Computed values

α-cristobalite SiO2(101) with 4.9 single silanols per nm², band of the antisymmetric N-C stretch of CH3 bonded to N (3 modes per cell) at the reacting site after the step Mg-O-H* + Hf(NMe2)4 → Mg-O-Hf(NMe2)3* + HNMe2 (earlier: MgCp2 binds at O-H and loses Cp as CpH, then H2O replaces the grafted group's Cp with OH, releasing CpH), 1.6 nm² cell by rev-vdW-DF2 (remark: the product may have lower forms) => mean length of the stretching bonds 1.460 Å
hydroxylated monoclinic-phase HfO$_2$(-111) at 2.3 terminal OH, 2.3 bridging OH and 2.3 H$_2$O per nm², reaction O-H* + HfCl4 → O-HfCl3* + HCl (first ligand exchange), 1.31 nm² cell by r2SCAN+rVV10 (remark: not checked against measurements; other bonds change too) => reaction energy (from the separated reactants to the separated products) -1.36 eV